First-principles data

a free-standing (010) film of 2 cation layers cut from polar orthorhombic (Pca21) ZrO2 (polar axis c, with 2 × (O replaced by 2 F) on each face per 27 Å² cell) was studied in LDA on r2SCAN+rVV10 geometries (remark: not checked against measurements; the bare film is only metastable; it may have no barrier to the lower form; only metastable), where its substitution energy per O replaced with 2 F, relative to the clean slab, with HF as reactant and H2O as by-product (negative if exothermic) equals -2.295 eV.